Simulation summary

crystal	space group	case	functional	remark	result
ordered Sn$_{0.75}$Ge$_{0.25}$O$_{2}$	Immm	(010)-oriented surface, 9.9 Å thick	r2SCAN	-	electron affinity χ 6.6 eV
2H-WTe$_{2}$	-	Cl$_{Te}$ defect, 1 out of 16	r2SCAN+rVV10	-	substitution energy E$_{sub}$ -0.2 eV
GaNb$_{4}$C$_{2}$P	P$\bar{6}$m2	-	HSE06	doubtful: it includes the strain energy of another functional's geometry	E$_{f}$ -0.8 eV per atom
RhKRb$_{2}$F$_{6}$	Fm$\bar{3}$m	(110)-oriented surface, 12.6 Å thick	HSE06	-	IP 6.0 eV
BaAg2SiSe2Te2	C2	(100) surface, 14.7 Å film	vdW-DF-cx	doubtful: the cells may differ in a second way, such as a distortion that only some of them made, so their differences needn't come from the stated change	electron affinity χ 3.7 eV
VTi$_{2}$ZrN$_{4}$	R$\bar{3}$m	-	r2SCAN	-	E$_{f}$ -1.7 eV per atom
HfCs$_{2}$Cl$_{4}$Br$_{2}$	C2/m	(100)-oriented surface, 12.7 Å thick	HSE06	-	calculated minimum vertical band gap 5.110 eV
CaSrGe	P4/nmm	(100)-oriented surface, 12.2 Å thick	PBEsol	-	E$_{surf}$ 0.7 J/m^2
HgTl4S2	P-1	(100) surface, 15.5 Å film	HISS+SOC	-	calculated minimum vertical band gap 1.736 eV
CdPbOCl$_{2}$	P2$_{1}$/c	(010)-oriented surface, 12.0 Å thick	r2SCAN+rVV10	-	E$_{surf}$ 0.3 J/m^2
BiPtCa$_{4}$O	I4mm	Ca$_{Bi}^{0}$ defect, supercell size: 35 atoms, reference: pure elements	MACE-MPA-0 (machine-learned potential)	-	E$_{f}$ 3.6 eV
Al$_{25}$Sc$_{2}$Ti$_{9}$	C2	two solute atoms far from each other	HSE06	-	density of states N(E) averaged over approximately E$_{F}$ ± 0.4 eV 0.417 states/eV per atom